First-principles data

ZrPbS (P4/nmm, no. 129) by PBE -> volume 23 Å³/atom
ZrSnSSe3 (P3m1, no. 156), +2% (0001) biaxial strain, out-of-plane dimension fixed by CHGNet 0.3.0+D3(BJ) (machine-learned potential) -> energy relative to the unstrained cell 4.923 meV/atom, mean in-plane stress, positive in tension 1.596 GPa
calcium monosilicide (CaSi) (P63/mmc, no. 194) by PBE+D3(BJ) -> density of states within about 0.2 eV of the Fermi level 0.335 states/eV per atom, mean Fermi velocity 9.720 10⁵ m/s, energy relative to the Cmcm structure 518.0 meV/atom
MoCoAl10 (R-3, no. 148), +2.4% (0001) biaxial strain by PBEsol -> strain normal to the (0001) plane -1.512 %
sodium lutetium sulfide (NaLuS2) (R-3m, no. 166), under +2.4% shear between [1-100] and [11-20] by PBEsol+D3 (remark: doubtful) -> mean electron mass 0.45 m_e
zinc-blende gallium antimonide (F-43m, no. 216), +0.75% (110) biaxial strain by PET-OMat-S+D3(BJ) (machine-learned potential) -> lowest optical phonon at the zone centre (negative if imaginary) 217.9 cm⁻¹
SmNiCu4Al7 (Imm2) by PBE -> volume 15 Å³/atom
Ti2CrCN2 (P-3m1, no. 164), -1.5% (11-20) biaxial strain by PET-OMat-S (machine-learned potential) -> volume 9 Å³/atom
defect chalcopyrite zinc indium selenide, +2% (001) biaxial strain by PBEsol -> strain normal to the (001) plane -2.098 %
LiScS2 (R-3m) by SCAN -> energy of formation -2.1 eV/atom
Li2VScO4 (P2/m, no. 10) by SevenNet-0 (machine-learned potential) -> lowest optical phonon at the zone centre (negative if imaginary) -34.53 cm⁻¹
TaNb2V3N6 (Pm, no. 6) by PET-OMat-S (machine-learned potential) (remark: without LO-TO splitting) -> top optical phonon 702 cm-1